DFT results

PBE+U run on CaCuNiF6 (space group P-31c) finished: a = 5.271 angstrom, c-axis lattice parameter = 9.887 angstrom
HSEsol run on CsScMoWO8 (space group P3m1) finished: computed E_g = 5.3 eV